* La2ZnO4 in Pnma: HSE HSE06 BTE lattice thermal conductivity κL in the best-conducting direction at 300 K 4.33 W/m·K
* CuZnSe2 in R3m, wavelength: 633, thickness: 10: PBEsol, for the best-conducting or the mean polarisation lowest plasmon energy for the electric field along the most conductive direction or averaged over directions 1.89 eV
* rock-salt ThN in Fm-3m: r²SCAN net magnetic moment μ 0.00 μB per atom
* TlNbI3Br2Cl(101) slab in Cc: r2SCAN+rVV10 surface energy σ 0.17 J/m2
* BaCu2SnTe2Se2 in P3121: r2SCAN+rVV10 net magnetic moment μ 0.00 μB per atom
* SrIrO4(001) slab in Cm: r²SCAN (remark: may be polar) surface energy σ 0.44 J/m2
* DyMg2S3 in P-3m1: r2SCAN+rVV10 lowest principal plasma energy 1.25 eV, principal plasma energy ratio ħω_p,mid/ħω_p,max 1, solar absorptance αs (flat surface) 65 %, daylight transmittance at a film thickness of 10 nm 83 %, −ε1/ε2 at 1550 nm 5.34, optical reflectivity at a wavelength of 1550 nm 67 %
* LaMoBO6 in P21: HSE calculated energy gap 5.11 eV
* YZr3In2 in P4/mmm: r²SCAN (remark: the magnetic order is undecided) net magnetic moment μ 0.02 μB per atom
* CdAlSiAs3(301) slab in C2221: r²SCAN surface energy σ 0.73 J/m2
* WMoO4 in I41md: r2SCAN+U net magnetic moment μ 0.67 μB per atom
* YGe2(107) slab in I41/amd: GGA-PBEsol surface energy σ 0.70 J/m2